Calculated properties

PBEsol ΔSCF on r²SCAN+rVV10 geometries gives a Cl atom (bonded to Si) of intact adsorbed SiCl4 on hydroxylated monoclinic ZrO2(-111), with 4.5 bridging OH per nm² (coverage 0.75 per nm²) (remark: its lab check passed, but had no case like this; partly dissociated, with a bond stretched by over 18%; a bond of the surface opens) a core-level Cl 2p3/2 binding energy (from the vacuum level of the adsorbate-free surface, calibrated to one measured line) of 203.30 eV.
PBEsol ΔSCF on r²SCAN+rVV10 geometries gives a Cl atom (bonded to Cl, and to Ti of the surface) of intact adsorbed Cl2 on bare TiO2 anatase (101) surface (adsorbate coverage of 0.86 per nm²) (remark: its lab check passed, but had no case like this; less sure, as electrons probably drifted into a level that the hole pulls down) a core-level Cl 2p3/2 binding energy (from the vacuum level of the adsorbate-free surface, calibrated to one measured line) of 206.68 eV.
r²SCAN ΔSCF on r²SCAN+rVV10 geometries gives a Cl atom (in Cl3Hf; bonded to Hf, and to Hf of the surface) of reacted HfCl4 (split into Cl3Hf (on Hf and O) and Cl (on Hf)) on bare a-HfO2 (adsorbate coverage of 0.84 per nm²) (remark: its lab check passed, but had no case like this; one small patch, and a learned potential made the glass; other products may be lower) a core-level Cl 2p3/2 binding energy (from the vacuum level of the adsorbate-free surface, calibrated to one measured line) of 205.02 eV.
PBEsol ΔSCF on r²SCAN+rVV10 geometries predicts that a Cl atom (in ClF, which has no bond to the surface; bonded to F) of reacted ClF3 (split into ClF (with no bond to the surface), CH3F (with CH3 from the slab, with no bond to the surface) and F (on Si)) on silicon (111) surface with one CH3 bonded to every outermost atom (adsorbate coverage of 0.87 per nm²) (remark: other products may be lower; less sure, as electrons probably drifted into a level that the hole pulls down; a charge-transfer final state, so the main line may lie higher) has a core-level Cl 2p3/2 binding energy (from the vacuum level of the adsorbate-free surface, calibrated to one measured line) of 203.50 eV.
RPBE ΔSCF on r²SCAN+rVV10 geometries gives a Cl atom (in Cl4W; bonded to W, and to Ti of the surface; one of 4 alike) of the adsorbed product of the step WCl5 → WCl4* + Cl* on bare TiN (100) substrate (adsorbate coverage of 0.86 per nm²) (remark: its lab check passed, but had no case like this; may be in another magnetic state; the product may have lower forms) a core-level Cl 2p3/2 binding energy (from the Fermi level, calibrated to one measured line) of 199.15 eV.